Simulation summary

Within hybrid DFT (HSE06), a Si dangling bond (backed by three C) near the interface of SiO2 on the polar faces of 4H-SiC (0.8 Å into the 4H-SiC from interface 1, the Si face, (0001), of 4H-SiC against SiO2, total charge 0, reaction: among the atoms of Si-H + H2S, a step that breaks Si-H and S-H and forms Si-H, Si-S and O-H) (remark: one path at one site in one model; a more direct path may be much lower; not checked against measurements) is found to have a transition-state energy E_TS referenced to the isolated neutral passivated dangling bond and H2S(g) of 2.41 eV.
Within hybrid DFT (HSE06), a Si dangling bond (backed by three Si, a model of the Pb1 centre) near the interface of SiO2/Si(001) (0.6 Å into the Si from interface 2, total charge 0, reaction: Si-H + H2S → Si-SH + H2) (remark: one path at one site in one model; not checked against measurements) is found to have a transition-state energy E_TS referenced to the isolated neutral passivated dangling bond and H2S(g) of 2.70 eV and a ΔE of the final state (reference: passivated site alone at q = 0 and free H2S) of 0.78 eV.